BiHgOBr2 [C2/m, monoclinic] by r²SCAN+rVV10 -> net moment 0.00 μB/atom
La4Eu3Rh4Te5 [R-3m, rhombohedral] by PBE -> energy of formation -1.27 eV/atom